Simulation summary

r²SCAN+rVV10 predicts that Si3Te4 (R-3m) has a crystal density of 5.53 g/cm³, an E_compound − E_competing phases of 189 meV/atom, a cohesive energy (E_coh) of 3.38 eV/atom and a DOS(E_F) of 0.42 per eV per atom.

DFT-r2SCAN gives Y5Sn3 (P63/mcm) a crystal density of 5.80 g/cm³, an E_compound − E_competing phases of -84 meV/atom, a cohesive energy (E_coh) of 4.66 eV/atom and a DOS(E_F) of 0.51 per eV per atom.